Calculated properties

Task: estimate the DFT (PBEsol) result for CaSb2SnO6 (space group R3, rhombohedral) (remark: without LO-TO splitting).
Answer: highest zone-center phonon 660 cm⁻¹

Q: What does DFT (PBEsol) give for CaMnCr4Se8 (space group F-43m, cubic) (uniaxial strain ∥ [111]: -0.5%) (remark: without LO-TO splitting)?
A: The highest zone-center phonon is 288 cm⁻¹.